First-principles data

Task: estimate the rSCAN result for NaLaTi2O6 (space group Amm2) (remark: doubtful).
Answer: theoretical bandgap energy 2.39 eV

Task: estimate the LDA result for InGaSSe (space group #187) (-1% [0001] uniaxial strain).
Answer: theoretical bandgap energy 0.52 eV

Q: What does HSE06@PBE give for Ba2LaTaO6 (space group #12) (under biaxial strain of -1% in the (001) plane)?
A: The theoretical bandgap energy is 5.34 eV.

Task: estimate the LDA result for InAlAsSb (space group #160) (in the unit cell of GaAlAsSb).
Answer: theoretical bandgap energy 0.00 eV

Task: estimate the PBEsol+D3(BJ) result for Cd3Pb3Se2Te4 (space group #156).
Answer: theoretical bandgap energy 0.54 eV

Q: What does GGA-PBEsol give for MgInAlO4 (space group #160)?
A: The theoretical bandgap energy is 2.61 eV.

Q: What does PBE0@PBE give for ordered Ge0.5Si0.5O2 (space group #65) (biaxially strained by +3% in the (001) plane, cell otherwise fixed)?
A: The theoretical bandgap energy is 5.12 eV.

Q: What does GGA-PBEsol give for an isolated sheet of Zr2HfSnTe8 (isotropic in-plane strain of -0.8%)?
A: The theoretical bandgap energy is 0.00 eV.

Task: estimate the HSE06@PBE result for K2Zn3P2Br2 (space group Ima2) (+3% shear strain between [001] and [100]).
Answer: theoretical bandgap energy 2.95 eV

Task: estimate the BLYP result for SrSc2NbO6 (space group #155) (under 1.5 GPa pressure).
Answer: theoretical bandgap energy 0.00 eV

Q: What does WC give for Mg2ZnO3 (space group #139)?
A: The theoretical bandgap energy is 2.38 eV.

Task: estimate the revPBE result for In2AlAs3 (space group #44).
Answer: theoretical bandgap energy 0.16 eV